First-principles data

| formula | space group | case | method | remark | isotropic ⁹¹Zr hyperfine coupling a [MHz] |
|---|---|---|---|---|---|
| monoclinic zirconium dioxide | - | Os(Zr) defect, charge -1, spin 1/2, about C1 symmetry, nucleus: Zr with 7 O at 2.06 to 2.26 Å, 3.19 Å from the atom with the most spin | PBEsol on HSE06 geometries | hardly checked against measurements for such a metal; the isotropic part is numerically unsure by about 3 MHz; the isotropic part lacks core polarization | -16.6 |
| ordered Hf₀.₅Zr₀.₅O₂ | Pc, monoclinic | Mg(Hf)-Hᵢ pair, polar orthorhombic phase, Hf and Zr in alternate (001) planes, charge 0, spin 1/2, about C1 symmetry, nucleus: Zr with 7 O at 2.02 to 2.28 Å, 2.27 Å from the atom with the most spin | DD-PBE0 on HSE06 geometries | this charge is never the stable one; the isotropic part is numerically unsure by about 3 MHz; the isotropic part lacks core polarization | 8.11 |